formula & system & functional & remark & result \\
\hline
step in which adsorbed CH2CHO and adsorbed O react to give adsorbed CH2CO and adsorbed OH on Pt(111) & - & rev-vdW-DF2 & - & d(C–H) at the transition state for the bond being cleaved 1.45 Å; d_TS(H-O), forming bond 1.15 Å; TS imaginary mode frequency with a frozen slab (absolute value) 958 cm⁻¹; transition-state net Bader charge of the adsorbate -0.44 e; ΔZPE‡ (forward) -0.16 eV \\
reaction Ti(C6H6)2* → Ti(cyclo[CCHCHCHCHCH])(C6H6)* + H* on Si-terminated C54-TiSi2(111) precovered with 17.6 Ti per nm² & simulation cell of 1.82 nm² in the surface plane & rev-vdW-DF2 & the surface itself rearranges & d(C–H) at the transition state for the bond being cleaved 1.48 Å; TS imaginary mode frequency with a frozen slab (absolute value) 921 cm⁻¹ \\
reaction Ir(MeCp)(cod)* + O* → Ir(cyclo[CH2CH2CHCHCH2CHCHCH])(MeCp)* + OH* on Ir(100) & cod: 1,5-cyclooctadiene & rev-vdW-DF2 & - & d(C–H) at the transition state for the bond being cleaved 1.34 Å; d_TS(H-O), forming bond 1.33 Å; TS imaginary mode frequency with a frozen slab (absolute value) 1453 cm⁻¹; transition-state net Bader charge of the adsorbate -0.34 e; ΔZPE‡ (forward) -0.17 eV \\
reaction Rh(EtCp)(cod)* → Rh(cyclo[C(CHCH3)CHCHCHCH])(cod)* + H* on Rh(211) precovered with 7.9 NH per nm² & 1.78 nm² cell, cod: 1,5-cyclooctadiene & rev-vdW-DF2 & - & d(C–H) at the transition state for the bond being cleaved 1.54 Å; TS imaginary mode frequency with a frozen slab (absolute value) 855 cm⁻¹; transition-state net Bader charge of the adsorbate -0.07 e; ΔZPE‡ (forward) -0.16 eV \\
the reaction (CH3)3CNH2* → CH3C(CH2)(CH3)NH2* + H* on Ru(0001) precovered with 2.9 CH2CHCH2 per nm² & 1.02 nm² cell & rev-vdW-DF2 & - & d(C–H) at the transition state for the bond being cleaved 1.52 Å; TS imaginary mode frequency with a frozen slab (absolute value) 970 cm⁻¹; transition-state net Bader charge of the adsorbate -0.10 e; ΔZPE‡ (forward) -0.14 eV \\
CH3CHCH2* → CH3CCH2* + H* on θ-CuAl2(101) (Al/Cu-terminated) & - & rev-vdW-DF2 & - & d(C–H) at the transition state for the bond being cleaved 1.82 Å; TS imaginary mode frequency with a frozen slab (absolute value) 911 cm⁻¹; transition-state net Bader charge of the adsorbate -1.54 e; ΔZPE‡ (forward) -0.17 eV \\
the reaction CH3CHCH2* → CH3CHCH* + H* on Al-terminated Ni2Al3(10-11) & - & rev-vdW-DF2 & - & d(C–H) at the transition state for the bond being cleaved 1.83 Å; TS imaginary mode frequency with a frozen slab (absolute value) 735 cm⁻¹; transition-state net Bader charge of the adsorbate -1.53 e; ΔZPE‡ (forward) -0.18 eV \\
CCHCHCHC* dissociation to CCHCHCC* + H* on the (110) face of Al-terminated D0₂₃ (ZrAl3-type) ZrAl3 & - & rev-vdW-DF2 & - & d(C–H) at the transition state for the bond being cleaved 1.52 Å; TS imaginary mode frequency with a frozen slab (absolute value) 762 cm⁻¹; transition-state net Bader charge of the adsorbate -3.95 e; ΔZPE‡ (forward) -0.18 eV \\